Calculated properties

1. stishovite (silica): non-SCC DFTB (tight binding) relative total energy (P6322 phase taken as zero) 154.4 meV/atom